Computed values

r2SCAN+rVV10 predicts that RbAg2TaS4 (Ama2) has a m_e*[100] of 1.1 mₑ, a c-axis electron effective mass of 1.6 mₑ and a m_e*[010] of 4.2 mₑ.

r2SCAN+U predicts that V3BO6 (Pnma) has a m_e*[010] of 2.0 mₑ, a m_e*[100] of 39 mₑ and a c-axis electron effective mass of 50 mₑ.

r2SCAN+rVV10 predicts that Pb4AtBr7 (P3m1) has an effective mass of electrons in the (001) plane of 0.35 mₑ.

r²SCAN gives Ba3Dy4O9 (R32) an effective mass of electrons in the (001) plane of 1.0 mₑ and a c-axis electron effective mass of 0.55 mₑ.

r2SCAN+U predicts that BaFe2Nb4O14 (P-1) has a conduction-band effective mass at 12° to the b direction of 12 mₑ and an electron effective mass at 17° from the normal to the ab plane of 40 mₑ.

r2SCAN+U predicts that Mg3Fe4V6O24 (P-1) has an electron effective mass at 20° from the normal to the ab plane of 16 mₑ and an electron mass 20° off the a-axis of 36 mₑ.

r2SCAN+rVV10 predicts that GaGeAsSe (P3m1) has an effective mass of electrons in the (001) plane of 0.24 mₑ and a c-axis electron effective mass of 0.30 mₑ.

r²SCAN predicts that CsBiO3 (R-3) has an effective mass of electrons in the (001) plane of 0.43 mₑ and a c-axis electron effective mass of 0.97 mₑ.

r2SCAN+U predicts that Sr3CoNbO7 (Cm) has a c-axis electron effective mass of 0.31 mₑ and a m_e*[010] of 0.32 mₑ.

r2SCAN+rVV10 predicts that RbTlHgBr4 (P21/m) has a m_e*[010] of 0.85 mₑ, an effective mass m_n* for electrons 13° away from the c axis of 1.3 mₑ and an effective mass of conduction electrons along a direction inclined 13° to the reciprocal lattice vector a* of 2.9 mₑ.

r2SCAN+rVV10 gives RbBaYCl6 (P-31c) an effective mass of electrons in the (001) plane of 3.1 mₑ and a c-axis electron effective mass of 7.5 mₑ.

r2SCAN+rVV10 predicts that RbAgZrTe2S (P21/m) has a m_e*[010] of 0.25 mₑ, a conduction-band effective mass at 18° from [101] of 1.7 mₑ and a conduction-band effective mass at 8° from [10−1] of 4.1 mₑ.

r2SCAN+U gives ZnCoSi2O6 (C2/c) a c-axis electron effective mass of 21 mₑ.

r²SCAN gives SrPdPtO6 (P312) an effective mass of electrons in the (001) plane of 2.3 mₑ.

r²SCAN gives RuMo2Se4 (P1) a conduction-band effective mass at 8° from [01−1] of 1.5 mₑ, a conduction-band effective mass at 6° from [1−1−1] of 5.9 mₑ and a conduction-band effective mass at 24° from [110] of 8.0 mₑ.

r²SCAN predicts that terbium orthotantalate (P2/c) has an effective mass m_n* for electrons 37° away from the c axis of 1.2 mₑ, an effective mass of conduction electrons along a direction inclined 37° to the reciprocal lattice vector a* of 2.3 mₑ and a m_e*[010] of 2.5 mₑ.

r2SCAN+U predicts that CsMo2O3(PO4)2 (P21/c) has a c-axis electron effective mass of 4.1 mₑ and a m_e*[010] of 47 mₑ.

r2SCAN+rVV10 predicts that Na3Sr3SbAs2 (P-62m) has an effective mass of electrons in the (001) plane of 0.36 mₑ and a c-axis electron effective mass of 0.13 mₑ.

r2SCAN+rVV10 gives trirubidium phosphide (P63/mmc) an effective mass of electrons in the (001) plane of 0.20 mₑ and a c-axis electron effective mass of 0.14 mₑ.

r2SCAN+rVV10 predicts that AlNbBr8 (Cmcm) has a c-axis electron effective mass of 3.8 mₑ, a m_e*[100] of 5.3 mₑ and a m_e*[010] of 8.3 mₑ.

r2SCAN+rVV10 gives KYZnBr6 (P-31c) an effective mass of electrons in the (001) plane of 0.93 mₑ and a c-axis electron effective mass of 10 mₑ.

r2SCAN+rVV10 gives germanium(II) sulfide (P3m1) an effective mass of electrons in the (001) plane of 0.37 mₑ and a c-axis electron effective mass of 0.58 mₑ.

r²SCAN predicts that Rb2SrAg2H6 (R-3m) has an effective mass of electrons in the (001) plane of 0.96 mₑ and a c-axis electron effective mass of 0.68 mₑ.

r²SCAN predicts that Cs2Cd(SeO3)2 (R-3m) has an effective mass of electrons in the (001) plane of 0.51 mₑ and a c-axis electron effective mass of 2.6 mₑ.